First-principles data

| compound | system | functional | remark | log10 of the reactive sticking coefficient at 300 °C, neglecting site blocking by the layer |
|---|---|---|---|---|
| reaction MoCp(CO)2(NO)* → Mo(CO)2(NO)* + (Cp)* on Mo(110) precovered with 9.1 CO per nm² | 1.75 nm² surface supercell | harmonic transition-state theory on optB88-vdW//rev-vdW-DF2 | the same calculation in rev-vdW-DF2 missed its lab check on clean surfaces' barriers; a lower path may have been missed; any barrier to entering the layer is left out; only an estimate, as no saddle converged; may be too fast, as any rise to the separated fragments isn't counted | -0.7 |
| reaction Ir(EtCp)(chd)* → Ir(cyclo[CH2CHCHCHCHCH])(EtCp)* + H* on Ir(111) precovered with 3.7 NH per nm² | 1.61 nm² cell, chd: 1,3-cyclohexadiene | harmonic transition-state theory on r2SCAN+rVV10//rev-vdW-DF2 | the same calculation in rev-vdW-DF2 missed its lab check on clean surfaces' barriers; the layer has a lower arrangement that the search missed; the search may have missed a lower arrangement of the layer; any barrier to entering the layer is left out; may be too fast, as any rise to the separated fragments isn't counted | -2.2 |